{"compound": "Ti₂Cu₃Al", "space_group": "P6₃/mmc", "system": "neutral titanium-site vacancy, 36-atom cell", "method": "r²SCAN", "average outward movement of the atoms coordinating the defect site [Å]": -0.001, "maximum host-atom displacement Δr_max [Å]": 0.085}
{"compound": "Y₂IrNiB₂N₂", "space_group": "P4̄m2", "system": "neutral boron-on-nickel antisite defect, 32-atom cell", "method": "r²SCAN", "average outward movement of the atoms coordinating the defect site [Å]": 0.065, "maximum host-atom displacement Δr_max [Å]": 0.169}
{"compound": "ordered Ta₀.₅Nb₀.₅Co₂", "space_group": "P6̄m2", "system": "neutral tantalum-site vacancy, 36-atom cell", "method": "r²SCAN", "average outward movement of the atoms coordinating the defect site [Å]": -0.043, "maximum host-atom displacement Δr_max [Å]": 0.240}
{"compound": "YZnIn2", "space_group": "P4/mmm", "system": "neutral Y-on-In antisite, 32-atom cell", "method": "r²SCAN", "average outward movement of the atoms coordinating the defect site [Å]": 0.047, "maximum host-atom displacement Δr_max [Å]": 0.332}
{"compound": "HfTi₂C₂N", "space_group": "P3m1", "system": "neutral nitrogen-on-carbon antisite defect (next to 6 Ti), 54-atom cell", "method": "r²SCAN", "average outward movement of the atoms coordinating the defect site [Å]": 0.012, "maximum host-atom displacement Δr_max [Å]": 0.026}
{"compound": "GeSi12C3", "space_group": "P1", "system": "neutral Si vacancy (site 6 of 12), 32-atom cell", "method": "r²SCAN", "remark": "doubtful: the result may have an error that comes from the set-up or the analysis", "average outward movement of the atoms coordinating the defect site [Å]": 0.500}
{"compound": "La₂Ru₂Al", "space_group": "Immm", "system": "neutral aluminum-site vacancy, 35-atom cell", "method": "r²SCAN", "average outward movement of the atoms coordinating the defect site [Å]": 0.221, "maximum host-atom displacement Δr_max [Å]": 0.324}
{"compound": "RuIr₆Ni", "space_group": "P4/mmm", "system": "neutral iridium-site vacancy (next to 8 Ir and 4 Ni), 32-atom cell", "method": "r²SCAN", "average outward movement of the atoms coordinating the defect site [Å]": -0.016, "maximum host-atom displacement Δr_max [Å]": 0.025}